Computed values

r2SCAN+rVV10 predicts that rock-salt BaO with 2 Mg for Ba in 16 formula units (one quasi-random cell, stress-free) (remark: not checked against measurements) has an energy relative to 0.875 rock-salt BaO + 0.125 rock-salt MgO of 205.2 meV per formula unit.

ωB97X-D3(BJ) gives the activated complex in the gas-phase abstraction reaction of Al(CH₃)₂Cl with atomic bromine that yields Al(CH₂)(CH₃)Cl and HBr (reaction path with 2S+1 = 2) a C-H distance (breaking bond) of 1.97 Å, a C-H Mayer bond order (breaking bond) of 0.12, a Br-H distance (forming bond) of 1.47 Å and a Br-H Mayer bond order (forming bond) of 0.83.

r2SCAN with half a core hole predicts that an O atom (neighbours Zn at 1.88 Å (which has 4 O), In at 2.09 Å (5 O), In at 2.09 Å (6 O)) in non-crystalline InGaZnO₄ formed by cooling at 3 kelvin per picosecond (quenched structure 8, no defects, broadening of 1 eV, energy axis shifted so the ZnO peak matches experiment) (remark: not checked against measurements; a learned potential made the glass) has a peak cross-section of the O K-edge absorption (1st of 4 peaks) of 1.01 Mb, a peak cross-section of the O K-edge absorption (2nd of 4 peaks) of 0.83 Mb, a peak cross-section of the O K-edge absorption (3rd of 4 peaks) of 0.75 Mb and a peak cross-section of the O K-edge absorption (4th of 4 peaks) of 0.72 Mb.

RPBE//rev-vdW-DF2 gives the reaction Ir(hfac)(CO)2(g) + 4 H2O(g) → Ir(s) + CF3CHO(g) + 2 CO2(g) + 3 CO(g) + 5/2 H2(g) + 3 HF(g) (hfac: hexafluoroacetylacetonate) (remark: this method missed its lab check, putting depositions too far uphill) an electronic reaction energy of 1.93 eV, a reaction free energy with each gas at 1 bar (200 °C) of -3.33 eV, a reaction free energy with each gas at 1 bar (300 °C) of -4.26 eV and a reaction free energy with each gas at 1 bar (400 °C) of -5.19 eV.

DFT-HSE06 predicts that near-interface W_Ga plus H in an a-HfO₂/a-InGaZnO₄ stack (d_int = 1.4 Å (in a-InGaZnO₄, from interface #1)) (remark: one site in one model; this method missed its lab check) has an isotropic In-115 hyperfine coupling of the atom with the most spin (charge state +3) of 3242.0 MHz.

PBE0-D3(BJ) on r2SCAN+rVV10 geometries gives the reaction Si-C + HBr → Si-Br + H-C of one molecule with one Si-C bond in amorphous SiOCN with 11% H (modelled as Si40O40N18C10H14) (at one 1.98 Å bond picked for a low transition state and for a low product, with the attacked Si bonded to 2 O, 1 N and 1 C, and the leaving C to 2 H and 2 Si at angles of 97°, 109° and 140° to the bond) (remark: barely checked against measurements; the glass is a bond-switching model; probably about 0.2 eV too low, to judge by coupled cluster on molecules) a transition-state energy (relative to the free gas and the empty glass) of 0.49 eV and an activation barrier (from the molecule's lowest state beside the bond) of 1.13 eV.

r2SCAN+rVV10 gives the reaction Sn-O + HF → Sn-F + H-O of one molecule with one Sn-O bond in amorphous-phase ZnSnO₃ (at one 2.03 Å Sn–O bond chosen for a low-energy product, with the attacked Sn bonded to 5 O and the leaving O bonded to 3 Sn at 114° and 144° to the bond, in the product) (remark: a learned potential made the glass; other bonds change too; the molecule splits at another bond first; the attacked bond doesn't fully break) a Bader charge of the attacked Sn of 2.55 e, a Bader charge of the leaving O of -1.34 e, a Bader charge of the molecule's F of -0.79 e and a Bader charge of the transferred H of 0.67 e.

DFT-r2SCAN predicts that the point defect In_C in Ti₂AlC (P6₃/mmc) (remark: not checked against measurements) has a solution energy (against bulk In and diamond) of 8.07 eV.

r2SCAN molecular dynamics gives a knocked-on nitrogen atom in BN (F-43m) (32.6 eV transferred to an atom coordinated to 4 B, single event, 184 atoms per cell, 0 K, initial momentum along [0.75 0.4 1], 54° off the direction to a bonded atom, N lying 2.4 Å downrange at a lateral offset of 0.9 Å) a potential energy over the perfect crystal's (at 27.35 fs) of 25.66 eV, a potential energy over the perfect crystal's (at 38.51 fs) of 25.31 eV, a potential energy over the perfect crystal's (at 58.91 fs) of 22.56 eV, a potential energy over the perfect crystal's (at 86.69 fs) of 23.02 eV and a potential energy over the perfect crystal's (at 130.15 fs) of 20.95 eV.

r2SCAN+rVV10 predicts that a Ru atom (bonded to 10 C) of intact adsorbed RuCp2 on clean m-HfO₂(001) (adsorbed at a surface density of 0.95 × 10¹⁴ per cm²) (remark: the surface is metastable, as it has a lower form; a bond of the surface opens) has a shortest bond length Ru-C of 2.15 Å, a longest bond length Ru-C of 2.19 Å and a height above the adsorbate-free surface's top heavy atom of 3.6 Å.

r2SCAN+rVV10 on rescaled rev-vdW-DF2 geometries predicts that inward diffusion of N at the Si/Ti-terminated C54-TiSi2(131) surface (axes a < b < c, the most weakly bound atom of an adsorbed layer of 5.4 N atoms/nm² (4 per cell), with the others left on the surface, from its most stable site on the surface to that up to 2.15 Å deep) (remark: not checked against measurements; a lower route may have been missed) has an overall barrier (without zero-point energy) of 1.10 eV.

r2SCAN-D4/SMD//B3LYP-D4 predicts that the aqueous cleavage of the Y-O bond of YCl2(H2O)-OY(OH)2(H2O) (a cluster model of Y2O3) by F⁻ (3 further explicit waters, etchant at 1 mol/L, a path on which the metal first binds the new group) (remark: this method missed its lab check; includes the metal's uptake of water; the metal may hold too few waters; forms with a further bridge, which can be much lower, were left out) has a Gibbs energy of the intermediate relative to the separated reactants (with the bond whole and a new group other than water on the metal, 25 °C) of -114.5 kJ/mol, a Gibbs energy of the second transition state relative to the separated reactants (Y-O breaks and H transfer, 25 °C) of -68.2 kJ/mol and a Gibbs energy of the product complex relative to the separated reactants (25 °C) of -81.3 kJ/mol.

DFT-r2SCAN predicts that a freestanding (100) thin film (t = 0.73 nm) of PtAl (P2₁3) (film of 6 atomic layers, two mixed Al/Pt surfaces cut 0.92 Å above the underlying Al/Pt layer, top surface covered with an ordered chlorine adlayer of 4.2 atoms nm⁻²) has a relaxed interlayer spacing (layers 1 and 2 from the top) of 0.857 Å, a relaxed interlayer spacing (layers 2 and 3 from the top) of 1.546 Å and a relaxed interlayer spacing (layers 3 and 4 from the top) of 0.871 Å.

DFT-r2SCAN predicts that an In atom (bonded to 5 O at 2.09 to 2.21 Å) in amorphous indium-zinc oxide (1:1 In:Zn) (melt-quench model no. 7, without defects) (remark: such values missed their lab check, which had only other elements; a learned potential made the glass) has a quadrupole coupling C_Q of ¹¹⁵In of -194 MHz and a field-gradient asymmetry η of 0.43.

HSE06 on r2SCAN geometries gives a Zn atom (bonded to 4 O; 3.96 Å from the defect) at an O vacancy (charge +2; the missing O was bonded to 1 Ga and 3 Zn; nearest metals Zn at 2.5 Å, Zn at 2.7 Å, Zn at 2.8 Å, Zn at 2.9 Å and Ga at 3.0 Å) in amorphous gallium-zinc oxide (1:2 Ga:Zn) (remark: such values missed their lab check; a learned potential made the glass; includes a lasting rearrangement of the glass) a quadrupole coupling C_Q of ⁶⁷Zn of -19.2 MHz.

DFT-HSE06 gives a N_O-N_O pair in Si₂N₂O (Cmc2₁) (charge +1, spin 1/2, about Cs symmetry, nucleus: Si with 4 N at 1.69 to 1.84 Å, 1.84 Å from the atom with the most spin, mean of 2 alike) (remark: the isotropic part lacks core polarization) an isotropic ²⁹Si hyperfine coupling a of 15.7 MHz and an axial ²⁹Si hyperfine coupling b (A∥ = a + 2b) of 0.56 MHz.